Calculated properties

r²SCAN predicts that orthorhombic SrAgAsO4 (Cmcm, #63) has a Debye mean of the sound speeds of 2.42 km/s, a highest sound speed in any direction of 5.29 km/s, a lowest sound speed in any direction of 1.49 km/s, an acoustic impedance of a polycrystal of 25.0 MRayl and a least lattice thermal conductivity at 300 K by Cahill's model of 0.76 W/(m K).
r2SCAN+rVV10 predicts that monoclinic RbAuBi2 (P2/m, #10) (remark: metallic, and in good metals electrons carry most of the heat) has a Debye mean of the sound speeds of 1.00 km/s, a highest sound speed in any direction of 2.82 km/s, a lowest sound speed in any direction of 0.51 km/s, an acoustic impedance of a polycrystal of 16.6 MRayl and a least lattice thermal conductivity at 300 K by Cahill's model of 0.21 W/(m K).